When CuS [Fm-3m] is calculated with SCAN (remark: doubtful: it includes the strain energy of another functional's geometry), the relative total energy (P42/mmc phase taken as zero) is 42.92 meV atom⁻¹.